| crystal | symmetry | theory | average linear thermal expansion coefficient at 300 K (PBEsol) [10⁻⁶/K] | DFT-PBEsol average linear TEC in the range 300–1000 K [10⁻⁶/K] | Grüneisen γ (PBEsol, 300 K) |
|---|---|---|---|---|---|
| La2CeO4S | R-3m | PBEsol, quasi-harmonic to first order | 10.4 | 11.3 | 1.84 |